## monoclinic HfO$_2$ (P2$_1$/c), H interstitial paired with Ta at the Hf position
r2SCAN meta-GGA results
binding energy (positive if they attract) (Ta_Hf(+1) + H_i(+1) → Ta_Hf–H_i(+2)): -0.14 eV
binding energy (positive if they attract) (Ta_Hf(+1) + H_i(-1) → Ta_Hf–H_i(0)): 0.63 eV
binding energy (positive if they attract) (Ta_Hf(0) + H_i(-1) → Ta_Hf–H_i(-1)): 0.24 eV
binding energy (positive if they attract) (Ta_Hf(-1) + H_i(-1) → Ta_Hf–H_i(-2)): -0.10 eV

## 4H-SiC (P63mc), P on C's site next to interstitial H
r2SCAN meta-GGA results
binding energy (positive if they attract) (P_C(+1) + H_i(+1) → P_C–H_i(+2)): -0.32 eV
binding energy (positive if they attract) (P_C(+1) + H_i(-1) → P_C–H_i(0)): 0.91 eV

## α-quartz SiO$_2$, Ga at the Si position paired with B at the Si position
PBE0 results
binding energy (positive if they attract) (B_Si(0) + Ga_Si(-1) → B_Si–Ga_Si(-1)): 0.75 eV
binding energy (positive if they attract) (B_Si(-1) + Ga_Si(-1) → B_Si–Ga_Si(-2)): -0.99 eV

## beta-Ga$_2$O$_3$, Zn at the Ga position paired with S at the O position
HSE06 hybrid DFT results
binding energy (positive if they attract) (Fermi level at mid-gap): 0.26 eV
binding energy (positive if they attract) (Fermi level at the conduction band's bottom): 0.26 eV
binding energy (positive if they attract) (between neutral defects): 0.98 eV

## alpha-Al$_2$O$_3$ (R$\bar{3}$c), Si at the Al position paired with Ge at the Al position
PBE0 results
binding energy (positive if they attract) (Ge_Al(+1) + Si_Al(+1) → Ge_Al–Si_Al(+2)): -0.42 eV
binding energy (positive if they attract) (Ge_Al(-1) + Si_Al(+1) → Ge_Al–Si_Al(0)): 0.57 eV
binding energy (positive if they attract) (Ge_Al(-1) + Si_Al(-1) → Ge_Al–Si_Al(-2)): 1.33 eV

## Si, substitutional C paired with substitutional C
r2SCAN meta-GGA results
binding energy (positive if they attract) (C_Si(0) + C_Si(0) → C_Si–C_Si(0)): -1.26 eV

## wurtzite GaN (P63mc), vacancy of Ga next to interstitial F
HSE06 hybrid DFT results
remark: v_Ga–F_i(-4) may not be converged; v_Ga–F_i can rearrange into a lower defect; F_i can rearrange into a lower defect
binding energy (positive if they attract) (Fermi level at the conduction band's bottom): -0.38 eV

## zinc-blende GaP (F-43m), Mg on Ga's site next to S on P's site
HSE06 hybrid DFT results
binding energy (positive if they attract) (Fermi level at the valence band's top): 0.83 eV
binding energy (positive if they attract) (Fermi level at mid-gap): 0.83 eV
binding energy (positive if they attract) (Fermi level at the conduction band's bottom): 0.83 eV
binding energy (positive if they attract) (between neutral defects): 3.07 eV

## wurtzite ZnO (P63mc), Cl on O's site next to Sn on Zn's site
HSE06 hybrid DFT results
binding energy (positive if they attract) (Fermi level at the valence band's top): -1.22 eV
binding energy (positive if they attract) (Fermi level at mid-gap): -1.22 eV
binding energy (positive if they attract) (Fermi level at the conduction band's bottom): -0.42 eV
binding energy (positive if they attract) (between neutral defects): -0.42 eV

## HfZrO$_4$ (Pc), H interstitial paired with F at the O position, ordered alloy structure
r2SCAN meta-GGA results
binding energy (positive if they attract) (F_O(+1) + H_i(+1) → F_O–H_i(+2)): -0.09 eV
binding energy (positive if they attract) (F_O(+1) + H_i(-1) → F_O–H_i(0)): 0.32 eV
binding energy (positive if they attract) (F_O(-1) + H_i(-1) → F_O–H_i(-2)): 0.76 eV

## beta-Si3N4 (P63/m), B on Si's site next to interstitial O
HSE06 hybrid DFT results
remark: B_Si–O_i(+1) can rearrange into a lower defect; B_Si–O_i can rearrange into a lower defect
binding energy (positive if they attract) (B_Si(0) + O_i(+1) → B_Si–O_i(+1)): 1.43 eV

## CuAu-I ordered InGaAs$_2$, vacant As site paired with Si at the Ga position, ordered alloy structure
r2SCAN meta-GGA results
binding energy (positive if they attract) (Si_Ga(+1) + v_As(+1) → Si_Ga–v_As(+2)): -0.61 eV